Calculated properties

According to HSE06, freestanding monolayer 2H-WS2 with NH3 at the S site (remark: the same atoms are lower as another defect; a lower bound, as the guest's own compounds aren't counted; not checked against measurements) has a formation energy when neutral (W-rich, with N from N2 gas and H from H2 gas) of 0.88 eV and a formation energy when neutral (S-rich, with N from N2 gas and H from H2 gas) of 2.25 eV.
According to ωB97M-V/C-PCM//B3LYP-D4, the solution-phase (water) oxidation of the Si-C bond of Si(OSiH3)(OH)2-CH3, a low-k organosilicate cluster model, by ethaneperoxoic acid (3 further explicit waters, etchant at 1 mol/L, multistep oxidation) (remark: this method missed its lab check; probably too high, as this functional overestimates saddles with a long O-O bond) has a Gibbs energy of the second transition state relative to the separated reactants (C-O forms, Si-C breaks, O-O breaks and 3 H transfers, 25 °C) of 168.9 kJ/mol.
At the r2SCAN+rVV10//rev-vdW-DF2 level, NH3* dissociation to NH2* + H* on C2H5/Ru(0001) with 5.9 C2H5 species/nm² (1.02 nm² cell) (remark: not checked against measurements) shows a reaction energy (each species adsorbed separately) of -0.15 eV.
At the GGA-PBEsol level, the band of the O-H stretch of hydrogen-bonded OH bonded to Si (one mode per cell) at the reacting site after the step O-HfCl3* + H2S → O-HfCl2(SH)* + HCl (earlier: HfCl4 binds at O-H and loses Cl as HCl) on (101)-oriented alpha-cristobalite SiO2 with 4.9 Q3 Si-OH surface sites per nm² (1.6 nm² cell) (remark: not checked against measurements; the product may have lower forms) shows an infrared intensity (per cell, field normal to the surface) of 260 km/mol.
At the PBEsol ΔSCF on r2SCAN+rVV10 geometries level, a surface O atom (bonded to H and 3 Zn; donating an H bond to O; 1.7 Å below the adsorbate-free surface's top heavy atom) beside reacted HCOOH (split into CHO2 (on Zn) and H (on O)) on hydroxylated wurtzite ZnO(10-10) bearing terminal OH, bridging OH and H2O at 3.0, 3.0 and 3.0 per nm² respectively (coverage 0.75 per nm²) (remark: other products may be lower) shows a core-level O 1s binding energy (from the vacuum level of the adsorbate-free surface, calibrated to one measured line) of 536.45 eV and a core-level O 1s binding-energy shift (relative to the substrate's own line) of 1.40 eV.
According to PBEsol at r2SCAN's lattice, a complex of Si substituting for Hf and Ta substituting for Hf in monoclinic hafnium(IV) oxide (space group P2_1/c) (charge 0, C1 symmetry) has a mean distance from Si to 3 O neighbours (for the defect's Si) of 1.701 Å.
According to collision-limit rate theory on PBE0-D3(BJ)//ωB97X-D3(BJ), the gas-phase protolysis Hf(OH)2F2 + H2O → Hf(OH)3F + HF (remark: the same calculation in ωB97M-V missed its lab check on rates; no saddle was found, and the real rate may be far lower) has a log10 of an upper bound on the rate constant in cm³ molecule⁻¹ s⁻¹ (100 °C, high-pressure limit) of -16.3, a log10 of an upper bound on the rate constant in cm³ molecule⁻¹ s⁻¹ (200 °C, high-pressure limit) of -14.7, a log10 of an upper bound on the rate constant in cm³ molecule⁻¹ s⁻¹ (300 °C, high-pressure limit) of -13.7 and a log10 of an upper bound on the rate constant in cm³ molecule⁻¹ s⁻¹ (400 °C, high-pressure limit) of -12.9.
At the GGA-PBEsol level, Rh_2 cluster on the buckled-dimer p(2×2) reconstruction of clean Si0.5Ge0.5(100) (lowest form found, including any reaction with the surface) (remark: the same calculation in r2SCAN+rVV10 missed its lab check; an atom lies within the surface; the lowest form lies wholly beneath the top layer; it reacts with the surface, and a lower structure may well be missing) shows a binding energy per atom against isolated adatoms (positive if bound) of 0.49 eV and an energy per atom relative to the bulk metal of -0.22 eV.
At the r2SCAN+rVV10 level, the reaction MeOH → OMe* + H* (dissociative adsorption) on bare GaAs(110) surface (1.35 nm² cell) shows a Bader charge of the reacting Ga atom at the transition state of 1.01 e, a Bader charge of the reacting As atom at the transition state of -0.54 e, a Bader charge of the reacting O atom at the transition state of -1.14 e and a Bader charge of the reacting H atom at the transition state of 0.09 e.
At the HSE06 level, a gallium vacancy near the interface of HfO2 with the (0001) surface of GaN (6.1 Å into the GaN from interface 1, the Ga face, (0001), of GaN against HfO2, at a site bonded to 4 N) (remark: one site in one model; the defect moves or rebonds away from this site; this method missed its lab check; includes rebonding) shows a mass-weighted displacement ΔQ between the charge states (+3/0) of 17.1 amu^½ Å.
According to r2SCAN-D4//ωB97X-D3(BJ), the gas-phase abstraction pathway from WO2Cl2 + GeH3 to WO2Cl + GeH3Cl (remark: the same calculation in ωB97M-V missed its lab check on activation energies; the saddle lies below the separated products; strong spin-orbit coupling is left out) has an activation enthalpy at 298 K (from separated reactants, doublet path) of 16.9 kJ/mol.
According to HSE06, a Ge atom (bonded to 4 O at 1.71 to 1.95 Å; 0.0 Å from the defect's centre; 4.4 Å into the amorphous GeO2 from the interface) at a Ge dangling bond (backed by three O) (charge +1; 4.4 Å into the amorphous GeO2 from the interface) in a stack of GeO2-on-germanium system with (001) substrate orientation (remark: one small model of the interface; atoms move off their sites) has an intrinsic-atomic-orbital (IAO) charge of Ge (ground state) of 1.67 e.
At the RPBE on rescaled r2SCAN geometries level, the Ti-O pair (Ti on Al's site and interstitial O) in RuAl (space group Pm-3m) (CsCl type structure, 108-site supercell, 1.92 Å apart, sharing no host neighbours, O beside 1 Al) (remark: not checked against measurements) shows a binding energy (positive if they attract) of 0.270 eV.
According to LAK on r2SCAN geometries, an O atom (bonded to 1 In and 3 Zn; 2.88 Å from the defect) at interstitial H (charge -1; as H on metal; nearest metals Zn at 1.6 Å, In at 1.9 Å, Zn at 2.7 Å, Zn at 3.0 Å and Zn at 3.1 Å) in amorphous indium-zinc oxide (1:3 In:Zn) (remark: such values missed their lab check; a learned potential made the glass; usually not the lowest form at this charge) has a quadrupole coupling C_Q of ¹⁷O of 2.08 MHz.
According to HSE06 on r2SCAN+rVV10 geometries, rocksalt-structured AlN with 25% of its cation sites taken by Be and 25% by Si (stress-free, one quasi-random Al24Be12Si12N48 cell) (remark: this method missed its lab check) has a calculated band gap (counting any defect levels) of 4.9 eV.
At the r²SCAN level, a complex of N substituting for O and N substituting for O in rutile germanium(IV) oxide (in its lowest form at each charge) (remark: not checked against measurements) shows a relaxation volume (charge +2, Fermi level at the valence band top) of 12.2 Å³, a relaxation volume (charge +2, Fermi level at the conduction band bottom) of 28.7 Å³, a slope of the formation energy with tensile biaxial strain in the (001) plane (charge +2, Fermi level at the valence band top) of -254 meV/%, a slope of the formation energy with tensile strain under uniaxial stress along [100] (charge +2, Fermi level at the valence band top, minimum over orientations) of -88 meV/% and a slope of the formation energy with tensile strain under uniaxial stress along [100] (charge +2, Fermi level at the valence band top, maximum over orientations) of -46 meV/%.
According to HSE06 on r2SCAN geometries, an O atom (bonded to 2 Ga and 1 Zn; 3.42 Å from the defect) at an O vacancy with one H 2.2 Å away (charge -1; as H on metal; the missing O was bonded to 2 Ga and 1 Zn; the metals nearest to the vacant site are Ga at 1.2 Å, Zn at 1.9 Å, Ga at 2.4 Å, Ga at 2.7 Å and Zn at 3.1 Å) in amorphous gallium-zinc oxide (2:1 Ga:Zn) (remark: such values missed their lab check; a learned potential made the glass; metals trap two of the electrons) has a quadrupole coupling C_Q of ¹⁷O of 6.50 MHz.
At the r2SCAN+rVV10 level, the band of the C-H stretch of CH3 bonded to N (mixed with the symmetric C-H stretch of CH3 bonded to N; the lower in wavenumber of 2 such; one mode per cell) at the reacting site before the step N-Hf(NH2)(NMe2)2* + NH3 → N-Hf(NH2)2(NMe2)* + HNMe2 (earlier: Hf(NMe2)4 binds at N-H and loses NMe2 as HNMe2, then NH3 replaces the grafted group's NMe2 with NH2, releasing HNMe2) on β-Si3N4(0001) with 6.0 NH2 and 6.0 NH per nm² (1.5 nm² cell) (remark: such values missed their lab check in r2SCAN+rVV10) shows a harmonic wavenumber of 2893 cm-1, an anharmonic wavenumber (Morse estimate) of 2765 cm-1 and a harmonic wavenumber with D in place of H of 2081 cm-1.
According to HSE06, Cr substituting for Al in zinc-blende aluminium arsenide (space group F-43m) (net spin 2 μB at charge +1 and 3 μB at charge 0) (remark: may be a broken-symmetry spin state) has a mass-weighted displacement ΔQ between the charge states (+1/0) of 2.51 amu^½ Å and a largest displacement of an atom between the charge states (+1/0) of 0.13 Å.
According to ωB97M-V/SMD//B3LYP-D4, the first transition state in the aqueous cleavage of the Ge-Ge bond of GeH(GeH3)(OH)-GeH3 (a cluster model of germanium) by water (helped by NH3) (3 further explicit waters, etchant at 1 mol/L, associative path; at this point: Ge-O forms and H transfer) has a Ge-Ge Wiberg bond order (bond to the leaving group) of 0.96, an intrinsic atomic orbital charge on the central Ge of 0.55 e, an intrinsic atomic orbital charge on the leaving Ge of 0.25 e and a Ge-O Wiberg bond order (forming bond) of 0.30.
According to binary-encounter-Bethe (BEB) theory on Hartree-Fock orbitals with an ωB97M-V threshold, gaseous SnMe(CF3) (name: methyl(trifluoromethyl)tin) (remark: this method missed its lab check) has a peak total electron-impact ionization cross section of 10.7 Å².
According to ωB97X-D3(BJ), the transition state of the gas-phase protolysis MoCp2Cl2 + HI → MoCpCl2I + CpH (triplet path, step 1 of 2) has a magnitude of the imaginary frequency of 1086 cm-1, a total Hirshfeld charge on the first reactant's atoms of 0.27 e and a net spin population on the first reactant's atoms of 1.89.
At the r2SCAN+rVV10 level, a single W adatom on Cu(111) with 0.25 ML Pb substituted into the top layer (remark: functionals disagree on its spin; the added element's arrangement is assumed) shows a distance to the nearest Cu atom (at the easiest hop's saddle) of 2.35 Å, a height above the clean surface's outermost atom (at the easiest hop's saddle) of 1.02 Å, a Bader charge (at the easiest hop's saddle) of 0.25 e and a magnitude of its Hirshfeld spin moment (at the easiest hop's saddle) of 3.10 μB.
According to GGA-PBEsol, rocksalt-structured Al0.75Sc0.25N with 4.17% of its cation sites taken by Ca and 4.17% by Si (stress-free, one quasi-random Al32Sc12Si2Ca2N48 cell) (remark: the same calculation in HSE06 missed its lab check) has a calculated band gap (counting any defect levels) of 1.3 eV.
According to r2SCAN on HSE06 geometries, a complex of Y substituting for Hf and the H interstitial in ordered Hf0.5Zr0.5O2 (space group Pc) (polar orthorhombic phase, Hf and Zr in alternate (001) planes, charge -1, spin 1/2, about C1 symmetry, nucleus: Hf with 7 O at 2.06 to 2.20 Å, 3.38 Å from the atom with the most spin) (remark: this charge is never the stable one) has a net spin on the atom (in its Voronoi cell) of 0.043 electrons.
At the r2SCAN+rVV10 level, the reaction GeH4(g) → GeH3* + H* (dissociative adsorption; GeH3 goes to the Ga atom and H to the P atom) at two bonded surface atoms (bare Ga and bare P) on clean (110) GaP (1.25 nm² cell) shows a length of the new Ge-Ga bond in the product of 2.42 Å and a length of the new H-P bond in the product of 1.44 Å.
At the DD-PBE0 on HSE06 geometries level, a complex of a C-on-Si antisite and Cl substituting for C in 4H-carborundum (4H polytype, charge 0, spin 1/2, on the hexagonal site of C and the quasi-cubic site of Si, about Cs symmetry) shows a net spin on all the C atoms of 0.29 electrons, a net spin on all the Cl atoms of 0.02 electrons and a net spin on all the Si atoms of 0.69 electrons.
At the r2SCAN ΔSCF level, a Ga atom (neighbours O at 1.83, 1.84 and 1.85 Å; H at 1.65 Å; nearest metal Zn at 3.05 Å; 1.65 Å from the defect) at an O vacancy holding one H (charge -1; as H on metal; the missing O was bonded to 1 In and 2 Ga; nearest metals Ga at 1.9 Å, Ga at 1.9 Å, Zn at 3.0 Å, Ga at 3.1 Å and Ga at 3.2 Å) in a-In–Ga–Zn–O with cation ratio In:Ga:Zn = 1:2:1 (remark: not checked against measurements; a learned potential made the glass; it may ionize in a larger cell; metals trap two of the electrons, and in HSE06 such forms are almost never as stable as charge +1; includes a lasting rearrangement of the glass; without the cell's charged background, about 0.2 eV higher per unit of positive charge) shows a core-level Ga 2p binding-energy shift (relative to its element's mean in the defect-free film) of -0.20 eV.
According to HSE06, interstitial H in the HfSiO4/Si(001) interface region (3.7 Å into the Si from interface 1, the upper (001) face of Si against HfSiO4, bonded to 2 Si at charge +1, bonded to 1 Si at charge -1) (remark: one site in one model; one charge is only metastable; its depth differs with its charge; this method missed its lab check; includes rebonding) has a mass-weighted displacement ΔQ between the charge states (0/-1) of 6.4 amu^½ Å.
According to RPBE//r2SCAN+rVV10, the etch step (*Si)3SiCl + NH3(g) → (*Si)3Si(NH2) + HCl(g) (NH3 replacing Cl) on Cl-Si(111) surface with each top Si atom singly terminated (1.15 nm² cell) (remark: r2SCAN+rVV10 missed its lab check on barriers) has an activation barrier (from the adsorbed state) of 1.54 eV, a transition-state energy (relative to the separated reactants) of 1.58 eV, a reverse barrier (from the adsorbed products) of 1.20 eV and an overall barrier (largest rise from any state to a later one, desorption included) of 1.58 eV.
At the DD-PBE0 on HSE06 geometries level, a complex of Hf substituting for Al and Zn substituting for Al in wurtzite aluminium nitride (charge -1, spin 1/2, about Cs symmetry, nucleus: Al with 4 N at 1.87 to 1.90 Å, 5.28 Å from the atom with the most spin) (remark: rough, as it's sensitive to the k-mesh; the isotropic part lacks core polarization) shows an isotropic ²⁷Al hyperfine coupling a of 20.2 MHz and an axial ²⁷Al hyperfine coupling b (A∥ = a + 2b) of 0.92 MHz.
According to LAK ΔSCF on r2SCAN geometries, an In atom (neighbours O at 2.06, 2.06, 2.10, 2.13 and 2.33 Å; nearest metal Ga at 3.00 Å) in a-In–Ga–Zn–O with cation ratio In:Ga:Zn = 3:1:1 (defect-free, quenched sample 5) (remark: not checked against measurements; a learned potential made the glass) has a core-level In 3d binding-energy shift (relative to its element's mean in the defect-free film) of -0.06 eV.